DFT results

transition-state theory on RPBE//r2SCAN+rVV10 run on clean Si(001)-(2×1) surface with rebonded SB step edges, reaction AsH3(g) → AsH2* + H* (dissociative adsorption) at the two atoms of the upper terrace's last dimer (bare Si and bare Si), 4.73 nm² cell (remark: r2SCAN+rVV10 missed its lab check on barriers; the steps were kept buckled, though a level form with spins is lower in some methods) finished: base-10 logarithm of the per-site rate (s⁻¹, per free site) of barrier crossing from the gas at 1 Torr and 400 °C = 1.0, base-10 logarithm of the per-site rate (s⁻¹, per free site) of barrier crossing from the gas at 1 Torr and 600 °C = 1.4, base-10 logarithm of the per-site rate (s⁻¹, per free site) of barrier crossing from the gas at 1 Torr and 800 °C = 1.7, base-10 logarithm of the per-site rate (s⁻¹, per free site) of barrier crossing from the gas at 1 Torr and 1000 °C = 1.9, log10 of the rate constant in s⁻¹ from the adsorbed state at 400 °C = 9.4, log10 of the rate constant in s⁻¹ from the adsorbed state at 600 °C = 10.2
transition-state theory on HSE06-D3(BJ)//r2SCAN+rVV10 run on α-cristobalite SiO2(101) with 4.9 single silanols per nm², etch step (*CH2)2(*O)SiF + H2O(g) → (*CH2)(*O)SiF(OH) + *CH3 (H2O breaking the Si-C back bond; CH2 in place of two of the site's O neighbours), 1.63 nm² cell (remark: r2SCAN+rVV10 missed its lab check on barriers) finished: log10 of the rate per empty site in s⁻¹ for gas-phase reactant at 1 Torr crossing the barrier at 25 °C = -27.0, log10 of the rate per empty site in s⁻¹ for gas-phase reactant at 1 Torr crossing the barrier at 250 °C = -14.7, log10 of the rate per empty site in s⁻¹ for gas-phase reactant at 1 Torr crossing the barrier at 600 °C = -8.1, log10 of the rate constant (s⁻¹) from the adsorbed state at 25 °C = -25.4, log10 of the rate constant (s⁻¹) from the adsorbed state at 250 °C = -9.3, log10 of the rate constant (s⁻¹) from the adsorbed state at 600 °C = -0.8
transition-state theory on r2SCAN+rVV10 run on Si(001)-(2×1):Cl with a single P atom directly beneath the reaction site, reaction H2(g) + Cl* → H* + HCl(g) (exchange with a surface group; the two bonds swap partners) at a surface Si atom, 2.36 nm² cell (remark: not checked against measurements) finished: base-10 logarithm of the per-site rate (s⁻¹, per free site) of barrier crossing from the gas at 1 Torr and 400 °C = -10.6, base-10 logarithm of the per-site rate (s⁻¹, per free site) of barrier crossing from the gas at 1 Torr and 600 °C = -7.2, base-10 logarithm of the per-site rate (s⁻¹, per free site) of barrier crossing from the gas at 1 Torr and 800 °C = -5.0, base-10 logarithm of the per-site rate (s⁻¹, per free site) of barrier crossing from the gas at 1 Torr and 1000 °C = -3.5
transition-state theory on rev-vdW-DF2//r2SCAN+rVV10 run on biaxially strained (−3.0%) clean Ge(001)-(2×1), reaction GeH4(g) → GeH3* + H* (dissociative adsorption) at the two atoms of one dimer (bare Ge and bare Ge), 2.41 nm² cell (remark: r2SCAN+rVV10 missed its lab check on barriers) finished: base-10 logarithm of the per-site rate (s⁻¹, per free site) of barrier crossing from the gas at 1 Torr and 300 °C = -1.1, base-10 logarithm of the per-site rate (s⁻¹, per free site) of barrier crossing from the gas at 1 Torr and 400 °C = -0.4, base-10 logarithm of the per-site rate (s⁻¹, per free site) of barrier crossing from the gas at 1 Torr and 500 °C = 0.1, log10 of the rate constant in s⁻¹ from the adsorbed state at 300 °C = 6.1, log10 of the rate constant in s⁻¹ from the adsorbed state at 400 °C = 7.0, log10 of the rate constant in s⁻¹ from the adsorbed state at 500 °C = 7.7
transition-state theory on rev-vdW-DF2//r2SCAN+rVV10 run on (100)-oriented Si0.5Ge0.5 with a 2×1 surface whose dimer atoms each carry one F, etch step (*Ge)2(*GeF)SiF + HF(g) → (*Ge)(*GeF)SiF2 + *GeH (HF breaking the Si-Ge back bond), at the Si that starts bonded to F at 1.59, Ge at 2.38, Ge at 2.38 and Ge at 2.46 Å, whose 2.38 Å bond breaks, 1.22 nm² cell (remark: r2SCAN+rVV10 missed its lab check on barriers; one random arrangement of the alloy) finished: log10 reaction rate (s⁻¹ per free site, from gas, 1 Torr, 25 °C) = -12.9, log10 reaction rate (s⁻¹ per free site, from gas, 1 Torr, 250 °C) = -6.2, log10 reaction rate (s⁻¹ per free site, from gas, 1 Torr, 600 °C) = -2.5, log10 of the rate constant in s⁻¹ for reaction from the adsorbed state at 25 °C = -10.9, log10 of the rate constant in s⁻¹ for reaction from the adsorbed state at 250 °C = -0.8, log10 of the rate constant in s⁻¹ for reaction from the adsorbed state at 600 °C = 4.5
transition-state theory on r2SCAN+rVV10 run on H-precovered 4H-SiC(0001) surface with bilayer steps, bare only where the reaction needs open sites, reaction N2(g) → N2* (addition to dangling bonds; one N atom bonds to each site) at an atom of a step's edge and a top atom bonded to it (bare C and bare Si), 2.62 nm² cell (remark: this method missed its lab check on barriers) finished: base-10 logarithm of the per-site rate (s⁻¹, per free site) of barrier crossing from the gas at 1 Torr and 1100 °C = -1.8, base-10 logarithm of the per-site rate (s⁻¹, per free site) of barrier crossing from the gas at 1 Torr and 1350 °C = -1.2, base-10 logarithm of the per-site rate (s⁻¹, per free site) of barrier crossing from the gas at 1 Torr and 1600 °C = -0.7
transition-state theory on HSE06-D3(BJ)//r2SCAN+rVV10 run on Si3N4(0001) (β phase) covered by NH2 at 6.0 per nm² and NH at 6.0 per nm², etch step (*N)SiF3 + HCOOH(g) → *NH + SiF3(OCHO)(g) (HCOOH breaking the last Si-N back bond; once the site has reacted with 2 HF), 1.50 nm² cell (remark: r2SCAN+rVV10 missed its lab check on barriers) finished: log10 of the rate per empty site in s⁻¹ for gas-phase reactant at 1 Torr crossing the barrier at 250 °C = -1.9, log10 of the rate per empty site in s⁻¹ for gas-phase reactant at 1 Torr crossing the barrier at 600 °C = -1.0, log10 of the rate constant (s⁻¹) from the adsorbed state at 25 °C = -3.5, log10 of the rate constant (s⁻¹) from the adsorbed state at 250 °C = 2.7, log10 of the rate constant (s⁻¹) from the adsorbed state at 600 °C = 6.1
transition-state theory on rev-vdW-DF2//r2SCAN+rVV10 run on bare cubic TaN(100), distorted, etch step *NH + HCl(g) → Cl (on 1 Ta) + *NH-H (HCl splitting its H-Cl bond; once the site has reacted with 1 HCl), 1.54 nm² cell (remark: not checked against measurements; a barrierless path may exist; its electronic state is in doubt; the ideal slab's distortion is peculiar to this cell) finished: log10 of the rate per empty site in s⁻¹ for gas-phase reactant at 1 Torr crossing the barrier at 25 °C = 3.1, log10 of the rate per empty site in s⁻¹ for gas-phase reactant at 1 Torr crossing the barrier at 250 °C = 3.0, log10 of the rate per empty site in s⁻¹ for gas-phase reactant at 1 Torr crossing the barrier at 600 °C = 3.0, log10 of the rate constant (s⁻¹) from the adsorbed state at 25 °C = 8.2, log10 of the rate constant (s⁻¹) from the adsorbed state at 250 °C = 9.7, log10 of the rate constant (s⁻¹) from the adsorbed state at 600 °C = 10.5
transition-state theory on RPBE//r2SCAN+rVV10 run on β-ZrF4(100) with one added ZrF4 unit, ligand transfer F* + SiHCl(CH3)2 → Cl* + SiHF(CH3)2, which hands Cl to the added Zr atom (originally bonded to 6 F), 1.54 nm² cell (remark: r2SCAN+rVV10 missed its lab check on barriers; a lower path may exist) finished: log10 of the rate per empty site in s⁻¹ for gas-phase reactant at 1 Torr crossing the barrier at 150 °C = -11.1, log10 of the rate per empty site in s⁻¹ for gas-phase reactant at 1 Torr crossing the barrier at 250 °C = -9.0, log10 of the rate per empty site in s⁻¹ for gas-phase reactant at 1 Torr crossing the barrier at 350 °C = -7.6
transition-state theory on r2SCAN+rVV10 run on HfF4(100) plus one HfF4 unit, ligand transfer F* + SiHCl(CH3)2 → Cl* + SiHF(CH3)2, which hands Cl to the added Hf atom (originally bonded to 6 F), 1.52 nm² cell (remark: this method missed its lab check on barriers) finished: log10 of the rate per empty site in s⁻¹ for gas-phase reactant at 1 Torr crossing the barrier at 150 °C = -0.3, log10 of the rate per empty site in s⁻¹ for gas-phase reactant at 1 Torr crossing the barrier at 250 °C = -0.2, log10 of the rate per empty site in s⁻¹ for gas-phase reactant at 1 Torr crossing the barrier at 350 °C = -0.1, log10 of the rate constant (s⁻¹) from the adsorbed state at 150 °C = 3.7, log10 of the rate constant (s⁻¹) from the adsorbed state at 250 °C = 5.4, log10 of the rate constant (s⁻¹) from the adsorbed state at 350 °C = 6.5
transition-state theory on rev-vdW-DF2//r2SCAN+rVV10 run on GaN(10-10) surface passivated with one fluorine atom on every top-layer gallium and one hydrogen atom on every top-layer nitrogen, etch step *NH + HF(g) → F (on 1 Ga) + *NH-H (HF splitting its H-F bond), 0.99 nm² cell (remark: not checked against measurements) finished: log10 reaction rate (s⁻¹ per free site, from gas, 1 Torr, 25 °C) = -17.2, log10 reaction rate (s⁻¹ per free site, from gas, 1 Torr, 250 °C) = -8.8, log10 reaction rate (s⁻¹ per free site, from gas, 1 Torr, 600 °C) = -4.3, log10 of the rate constant in s⁻¹ for reaction from the adsorbed state at 25 °C = -15.0, log10 of the rate constant in s⁻¹ for reaction from the adsorbed state at 250 °C = -3.3, log10 of the rate constant in s⁻¹ for reaction from the adsorbed state at 600 °C = 2.9
transition-state theory on HSE06-D3(BJ)//r2SCAN+rVV10 run on clean GaAs(001)-β2(2×4), reaction GaCl3(g) → GaCl2* + Cl* (dissociative adsorption; GaCl2 goes to the Ga atom and Cl to the As atom) at a threefold atom at the trench's edge and the dimer atom that it bears (bare Ga and bare As), 2.55 nm² cell (remark: r2SCAN+rVV10 missed its lab check on barriers; one fragment hasn't reached its own site) finished: base-10 logarithm of the per-site rate (s⁻¹, per free site) of barrier crossing from the gas at 1 Torr and 550 °C = 1.2, base-10 logarithm of the per-site rate (s⁻¹, per free site) of barrier crossing from the gas at 1 Torr and 700 °C = 1.4, log10 of the rate constant in s⁻¹ from the adsorbed state at 400 °C = -0.7, log10 of the rate constant in s⁻¹ from the adsorbed state at 550 °C = 1.9, log10 of the rate constant in s⁻¹ from the adsorbed state at 700 °C = 3.7
transition-state theory on RPBE//r2SCAN+rVV10 run on hydroxylated In2O3 (bixbyite) (111), 3.4 bridging OH/nm^2, reaction O-InMe2* + H2O → O-InMe(OH)* + CH4 (co-reactant's ligand exchange; following O-H* + InMe3 → O-InMe2* + CH4; the grafted In is bonded to one O and one OH of the surface), 1.78 nm² cell (remark: r2SCAN+rVV10 missed its lab check on barriers; a higher saddle may lie on the way; the barrier may be largely the molecule's release from another site) finished: base-10 logarithm of the per-site rate (s⁻¹, per free site) of barrier crossing from the gas at 1 Torr and 200 °C = -6.0, base-10 logarithm of the per-site rate (s⁻¹, per free site) of barrier crossing from the gas at 1 Torr and 300 °C = -4.6, base-10 logarithm of the per-site rate (s⁻¹, per free site) of barrier crossing from the gas at 1 Torr and 400 °C = -3.5, log10 of the rate constant in s⁻¹ from the adsorbed state at 100 °C = -2.7, log10 of the rate constant in s⁻¹ from the adsorbed state at 200 °C = 0.7, log10 of the rate constant in s⁻¹ from the adsorbed state at 300 °C = 2.9
transition-state theory on rev-vdW-DF2//r2SCAN+rVV10 run on a-Al2O3 surface, F surface density 7.2 nm⁻², ligand transfer F* + Hacac → acac* + HF, which hands acac to a top Al atom (originally bonded to 2 O and 2 F), 1.11 nm² cell (remark: r2SCAN+rVV10 missed its lab check on barriers; a higher saddle may lie on the way; one patch of a glass that a learned potential made; the barrier may be largely the molecule's release from another site; the surface is metastable, as it has a lower form) finished: log10 of the rate per empty site in s⁻¹ for gas-phase reactant at 1 Torr crossing the barrier at 350 °C = 1.6, log10 of the rate constant (s⁻¹) from the adsorbed state at 150 °C = -1.4, log10 of the rate constant (s⁻¹) from the adsorbed state at 250 °C = 1.2, log10 of the rate constant (s⁻¹) from the adsorbed state at 350 °C = 3.0
transition-state theory on RPBE//r2SCAN+rVV10 run on H-terminated InP(001)-(2×2), reaction InCH3(g) + H* → InH(CH3)* (insertion in a surface bond) at a surface P atom, one H on each dimer, 1.39 nm² cell (remark: not checked against measurements; a lower path may exist) finished: base-10 logarithm of the per-site rate (s⁻¹, per free site) of barrier crossing from the gas at 1 Torr and 400 °C = -2.0, base-10 logarithm of the per-site rate (s⁻¹, per free site) of barrier crossing from the gas at 1 Torr and 550 °C = -1.1, base-10 logarithm of the per-site rate (s⁻¹, per free site) of barrier crossing from the gas at 1 Torr and 700 °C = -0.4
transition-state theory on ωB97M-V//r2SCAN+rVV10 run on (110) face of rutile TiO2 without adsorbates, ligand transfer O* + SOCl2 → O-SOCl* + Cl*, which hands Cl to a top Ti atom (originally bonded to 5 O), 1.15 nm² cell (remark: not checked against measurements; sensitive to the slab's thickness) finished: log10 of the rate per empty site in s⁻¹ for gas-phase reactant at 1 Torr crossing the barrier at 350 °C = 4.3, log10 of the rate constant (s⁻¹) from the adsorbed state at 150 °C = 6.4, log10 of the rate constant (s⁻¹) from the adsorbed state at 250 °C = 7.5, log10 of the rate constant (s⁻¹) from the adsorbed state at 350 °C = 8.2